Within GGA-PBEsol, Crᵢ diffusion in polar orthorhombic HfO₂ in Pca2₁ (path: the lowest for long-range travel along one line, charge 0) (remark: a change of spin could lower the barrier; not checked against measurements) is found to have an E_mig of 2.62 eV and a volume of migration, defined as +∂E_m/∂p of 4.6 Å^3.
the reaction CH3OH* → CH3* + OH* on Ru(0001) precovered with 1.9 chd per nm² (1.59 nm² cell, chd: 1,3-cyclohexadiene) was studied in RPBE//rev-vdW-DF2 (remark: not checked against measurements), where its reaction energy with each species adsorbed separately equals -0.59 eV.
A surface Al atom (bonded to H and 3 N; 0.1 Å above the adsorbate-free surface's top heavy atom) beside reacted SiH3(NiPr2) (split into C6H16NSi (on Al and N) and H (on Al)) on clean AlN(101̄0) slab (θ = 1.08 nm⁻²) was studied in PBEsol ΔSCF on r²SCAN+rVV10 geometries (remark: its lab check passed, but had no case like this; other products may be lower), where its Al 2p3/2 relative binding energy (substrate line set to zero) equals 0.52 eV.
Helium trapped by the cobalt vacancy in CoAl in Pm3̄m (He adjacent to 8 Al and 6 Co) was studied in PBEsol on rescaled r²SCAN geometries (remark: not checked against measurements; run without spin, though r2SCAN would give the crystal moments), where its binding energy E_b between the vacancy and the He interstitial (zero-point vibrations omitted, positive if binding is favourable) equals 3.51 eV and its energy released when the vacancy captures an interstitial He atom (positive if exothermic, with r²SCAN zero-point correction) equals 3.51 eV.
Within HSE, In on Si's site near the interface of pseudomorphic Si0.75Ge0.25 on Si(001) (site with 4 bonded Si neighbours, 2.0 Å into Si from interface 1) (remark: one site in one model; shallow levels aren't counted) is found to have a q (E_VBM ≤ E_F ≤ E_CBM, Si₀.₇₅Ge₀.₂₅) of -1 e.
Within HSE06-D3(BJ)//r²SCAN+rVV10, the etch step (*Ge)2(*GeH)Ge(OH) + HF(g) → (*Ge)(*GeH)GeF(OH) + *GeH (HF breaking the Ge-Ge back bond) on dimerized Ge(100)-(2×1) with one OH at the same end of every dimer in the row and one H at the opposite end (at the Ge coordinated before reaction to one O (1.80 Å) and three Ge (2.44, 2.45, 2.52 Å), the 2.44 Å bond breaking, 1.28 nm² cell) (remark: its k-points omit Γ, so the gap may be too wide) is found to have a computed band gap of the thin slab before the reaction step, including surface states of 1.77 eV, a vacuum-aligned HOMO level of the starting slab of -5.32 eV, a slab LUMO energy vs. vacuum before the reaction step of -3.55 eV, a computed HOMO–LUMO gap of the thin slab at the transition state, including surface states of 1.62 eV and a computed electronic band gap of the product-adsorbed thin slab, with surface states included of 1.79 eV.
Within ωB97M-V/C-PCM//B3LYP-D4, the aqueous cleavage of the Si-N bond of Si(OH)3-NHSiH3 (a cluster model of silicon nitride) by H3PO4 (6 further explicit waters, etchant at 1 mol/L, associative path) (remark: this method missed its lab check; ωB97M-V's Si-N barriers are far below those from measured etch rates) is found to have a Gibbs energy of activation at 25 °C taken as the largest increase from the reactants or any preceding minimum of 41.5 kJ/mol and a log10(k_Eyring/s⁻¹) per bond at 25 °C with 1 mol/L etchant of 5.5.
Within HSE, Si on La's site next to a vacancy of O in hexagonal La2O3 in P-3m1 (charge 0, spin 1/2, on the O site with 4 La at a mean 2.39 Å, about Cs symmetry, nucleus: Si with 3 O at 1.71 to 1.74 Å, part of the defect, 3.96 Å from the atom with the most spin) (remark: this charge is never the stable one; the isotropic part lacks core polarization) is found to have a Si-29 contact hyperfine constant of -49.0 MHz and an anisotropic part b of the silicon-29 hyperfine interaction (where A∥ = a + 2b) of -2.25 MHz.
Platinum incorporated on the silicon sublattice in zinc-blende SiC (3C polytype, charge 0, spin 1, about Cs symmetry, nucleus: Pt with 4 C at 2.04 to 2.05 Å, part of the defect and with the most spin) was studied in r²SCAN on HSE06 geometries (remark: the ground state is unsure), where its N↑ − N↓ in the atom's Voronoi cell equals 0.546 electrons.
A Ga atom (neighbours O at 1.86, 1.90, 1.95 and 2.27 Å; H at 1.55 Å; nearest metal Ga at 2.86 Å; 1.55 Å from the defect) at an O vacancy holding one H (charge +1; as H on metal; the missing O was bonded to 2 Ga and 1 Zn; nearest metals Ga at 1.7 Å, Zn at 3.0 Å, Ga at 3.0 Å, Ga at 3.2 Å and Ga at 3.5 Å) in amorphous GaZnO_x (Ga/Zn = 2/1) was studied in r²SCAN ΔSCF (remark: not checked against measurements; a learned potential made the glass; includes a lasting rearrangement of the glass; without the cell's charged background, about 0.2 eV higher per unit of positive charge), where its E_B(Ga 2p) − ⟨E_B(Ga 2p, defect-free film)⟩ equals -0.21 eV.
gaseous Mo(C2H4)(CO)3 (name: tricarbonyl(ethylene)molybdenum) was studied in G0W0@ωB97X-D3(BJ)//ωB97X-D3(BJ) (remark: not checked against measurements), where its ionisation energy of occupied level 19, counted from the highest, degenerate levels grouped equals 34.1 eV.
Within r²SCAN, an O atom (bonded to 1 In and 3 Zn; 2.79 Å from the defect) at an O vacancy with one H 4.3 Å away (charge +1; as H on metal; the missing O was bonded to 3 Ga and 1 Zn; the metals nearest to the vacant site are Ga at 2.1 Å, Zn at 2.2 Å, Ga at 2.4 Å, Ga at 2.5 Å and Ga at 3.1 Å) in underdense amorphous InGaZnO₄ of density 5.53 g/cm³ (remark: such values missed their lab check; a learned potential made the glass; the structure isn't a minimum in HSE06) is found to have a ¹⁷O quadrupole coupling C_Q (eQV_zz/h) of -2.09 MHz and an electric field gradient asymmetry parameter of 0.32.
Within r²SCAN, a suspended 0.95 nm diameter [110]-oriented nanowire of Al₂Sc in Fd3̄m (21 atoms per unit cell, composition Al₁₄Sc₇) is found to have a fraction of bulk bonds broken in the ideal cut (bond cutoff 3.76 Å) of 29 % and a ratio of undercoordinated to total atoms N_uc/N_tot for the ideal bulk truncation of 76 %.
An O atom (bonded to 2 In and 2 Zn; 3.71 Å from the defect) at an O vacancy holding one H (charge +1; as H on metal; the missing O was bonded to 3 In and 1 Zn; nearest metals In at 2.1 Å, In at 2.2 Å, In at 2.5 Å, Zn at 2.7 Å and In at 3.6 Å) in amorphous InZnO_x (In/Zn = 2/1) was studied in r²SCAN (remark: not checked against measurements; a learned potential made the glass; includes a lasting rearrangement of the glass; without the cell's charged background, about 0.2 eV higher per unit of positive charge; with the core hole its sign may differ), where its initial-state oxygen 1s core-electron binding energy minus its mean value in the film without defects equals -0.42 eV and its O 1s BE shift (initial state only, same atom, defective minus pristine) equals -0.05 eV.
Within DD-r²SCAN, the vacancy–germanium complex (Vac_N–Ge_Si) in beta-Si₃N₄ (minimum-energy configuration at every charge state) (remark: the supercell may bias an open shell's anisotropy; not checked against measurements) is found to have a lowest eigenvalue of the elastic dipole tensor in charge state 0 (positive for lattice expansion) of -6.5 eV, a P_2 (q = 0), elastic dipole tensor eigenvalue with P_1 ≤ P_2 ≤ P_3 (positive for expansion) of 1.8 eV and an elastic dipole tensor, max. principal value (q = 0, > 0 for expansion) of 10.0 eV.
Within TASK, a silicon vacancy (V_Si) in the vicinity of the Si(001)-Al₂O₃ interface (4.6 Å into the Si from interface 2, the lower (001) face of Si against Al2O3, at a site bonded to 4 Si) (remark: one site in one model; one charge is only metastable; the same calculation in HSE06 missed its lab check) is found to have a defect level (+2/+1) above E_V of silicon of -0.57 eV and a defect level (+1/0) above E_V of silicon of -0.35 eV.
Within HSE06 on r²SCAN geometries, an O atom (bonded to 1 In and 2 Zn at 1.87 to 2.03 Å) in amorphous InZnO_x (In/Zn = 5/1) (non-defective cell, melt-quench realization 6) (remark: such values missed their lab check; a learned potential made the glass) is found to have a ¹⁷O quadrupole coupling C_Q (eQV_zz/h) of 4.30 MHz.
The band of the O-H stretch of weakly hydrogen-bonded OH bonded to Si (one mode per cell) at the reacting site after the step O-HfCl3* + glycol → O-HfCl2(OCH2CH2OH)* + HCl (earlier: HfCl4 binds at O-H and loses Cl as HCl) on OH-terminated α-cristobalite SiO₂(101) with 4.9 single Si-OH groups per nm² (lateral cell size 1.6 nm²) was studied in r²SCAN+rVV10 (remark: not checked against measurements; the product may have lower forms), where its integrated IR absorption intensity per cell, polarised along the surface normal equals 11 km/mol.
a shorted capacitor of monoclinic (P21/c) Hf0.5Zr0.5O2 (001) between Pt(110) electrodes (8 cation planes thick, ordered alloy, clamped to the polar phase's lattice, twofold axis a along the polar phase's long axis, fcc Pt strained to fit the film, abrupt single-domain model) was studied in PBEsol with a finer k-mesh on r²SCAN+rVV10 geometries (remark: not checked against measurements; the electrode is strained by up to 5.7%; an electrode reconstructed; an electrode reconstructed in the reference capacitor), where its energy relative to the same capacitor with the film in the polar phase equals -40 meV per formula unit.
Within ωB97M-V/SMD//B3LYP-D4, the second intermediate in the aqueous cleavage of the Si-Ge bond of Si(GeH3)3-GeH3 (a cluster model of SiGe) by F⁻ with NH4⁺ (3 further explicit waters, etchant at 1 mol/L, its parts already together, associative path; at this point: with the bond broken and a new group on the center) is found to have a Wiberg bond order (WBO) of the silicon–germanium bond to the leaving group of 0.06, a charge of the central Si in Knizia's intrinsic atomic orbital scheme of 0.62 e, an IAO atomic charge on the departing Ge atom of -0.32 e and a Wiberg bond index of the newly formed Si–F bond of 0.54.
Within r²SCAN+rVV10 on r²SCAN geometries, an extra Ru atom in amorphous As2Se3 (charge +4, Fermi level at mid-gap, mean over cells' lowest sites) (remark: not checked against measurements; a learned potential made the glass; the guest binds to a flaw of the glass in some cells) is found to have a solution energy with respect to elemental bulk Ru of 2.72 eV and a solution energy (atomic Ru reference) of -3.95 eV.
Within rev-vdW-DF2, an ordered monolayer of the carboxylic acid C12H25NO2 (R-COOH → RCOO* + H*, R = 11-aminoundecyl, H* on a surface anion) on bare α-Al2O3(0001) (5.11 molecules per nm², 1 per cell) (remark: not checked against measurements) is found to have an average reaction energy per adsorbate (uncoated surface and gas as reference, negative = favourable) of -3.07 eV and a ΔE_rxn per unit area (vs uncoated surface + gas, negative if exothermic) of -15.7 eV/nm².
Vanadium incorporated on the magnesium sublattice in MgO (charge +1, spin 1, about D4h symmetry, nucleus: O with 1 V at 2.02 Å and 5 Mg at 2.13 to 2.21 Å, 2.02 Å from the atom with the most spin, mean of 4 alike) was studied in DD-PBE0 on HSE06 geometries (remark: the sign means little, as η is near 1), where its ¹⁷O nuclear quadrupole coupling e²Qq/h equals -1.28 MHz.
Ga on In's site next to Mo on In's site in bixbyite In2O3 in Ia-3 (charge +1, spin 1, on the In site with 6 O at a mean 2.18 Å and the In site with 6 O at a mean 2.19 Å, about C1 symmetry, nucleus: In with 6 O at 2.12 to 2.25 Å, 3.32 Å from the atom with the most spin) was studied in HSE (remark: the isotropic part lacks core polarization), where its ¹¹⁵In isotropic hyperfine constant equals 112 MHz and its anisotropic ¹¹⁵In hyperfine interaction constant b (A∥ = a + 2b) equals 1.89 MHz.